Calculated properties

The (101̄0) surface plane of hexagonal B6 Mo1 Zr2 (P6/mmm) (18.6 Å thick) was studied in DFT-PBEsol, where its density of states within about 0.2 eV of the Fermi level equals 0.406 states/eV per atom.